- trigonal TiSnSe4 (space group P3m1), under uniaxial strain of +2.25% in the [0001] direction, other dimensions fixed: PBE+D3(BJ) average nearest-neighbor distance ⟨dNN⟩ 2.639 Å, smallest first-neighbour distance of titanium 2.587 Å, largest Ti–ligand distance in the first coordination shell 2.594 Å
- rhombohedral AlPN2 (space group R3m), same cell size and shape as AlBN2: GGA-PBEsol average nearest-neighbor distance ⟨dNN⟩ 1.711 Å, mean radius of the first coordination shell around the phosphorus site 1.665 Å
- orthorhombic ordered Sn0.25Si0.75O2 (space group Immm), (001)-plane biaxial strain: -3%, cell clamped out of plane: GGA-PBE average nearest-neighbor distance ⟨dNN⟩ 1.773 Å, smallest first-neighbour distance of oxygen 1.719 Å, largest O–ligand distance in the first coordination shell 1.999 Å
- rhombohedral Li2PtPdZn4 (space group R-3m), under uniaxial strain of -3% in the [11-20] direction, other dimensions fixed: LDA average nearest-neighbor distance ⟨dNN⟩ 2.515 Å, smallest first-neighbour distance of palladium 2.529 Å, largest Pd–ligand distance in the first coordination shell 2.560 Å
- Ta4NbC5 (space group P-6m2), on the lattice of Ta4NbN5: GGA-PBEsol average nearest-neighbor distance ⟨dNN⟩ 2.215 Å, ⟨dNN⟩ (C site, 6-fold coordination) 2.216 Å
- tetragonal ScCu2InS4 (space group I-4), (100)-plane biaxial strain: +1.5%, cell clamped out of plane: GGA-PBEsol average nearest-neighbor distance ⟨dNN⟩ 2.359 Å, smallest first-neighbour distance of sulfur 2.317 Å, largest S–ligand distance in the first coordination shell 2.494 Å
- orthorhombic ordered GeS0.5Se0.5 (space group Pmn21), applied [100]–[001] shear of +1.2%: rVV10 average nearest-neighbor distance ⟨dNN⟩ 2.538 Å, smallest first-neighbour distance of germanium 2.474 Å, largest Ge–ligand distance in the first coordination shell 2.631 Å
- orthorhombic SnPbZr2O6 (space group Pmm2): LDA (remark: doubtful) average nearest-neighbor distance ⟨dNN⟩ 2.106 Å